Formula  Symmetry  Case  Method  Electron affinity (EA) [eV]
Na3ClI2  P-3m1  (11-20) surface, 6.6 Å film  hybrid DFT (HSE06)  2.18